Simulation summary

With DD-PBE0 on HSE06 geometries, we obtain for a substitutional Rh impurity at the Mg site (Rh_Mg) in periclase (magnesium monoxide) (charge 0, spin 1/2, about D4h symmetry, nucleus: Mg with 6 O at 2.09 to 2.13 Å, 2.98 Å from the atom with the most spin, mean of 8 alike) a magnesium-25 quadrupole coupling constant eQV_zz/h of 1.84 MHz and a N↑ − N↓ in the atom's Voronoi cell of -0.002 electrons.